crystal & symmetry & method & result \\
\hline
LiCaZn4Ga2Al2 & C222, No. 21 & LDA & DOS within ~0.4 eV of E_F 0.333 states/eV per atom; maximum zone-centre vibrational frequency of the computational cell 321.4 cm⁻¹ \\
CaZrIr2Al & I-4m2, No. 119 & GGA-PBEsol & c33 222.9 GPa; c44 27.54 GPa; Drude ħω_p (rms average over x, y and z) 3.484 eV; free-carrier plasma energy in the ab plane 3.298 eV; intraband plasma frequency ω_p (E ∥ c) 3.828 eV; direction-averaged ρλ 17.99 10⁻¹⁶ Ω m² \\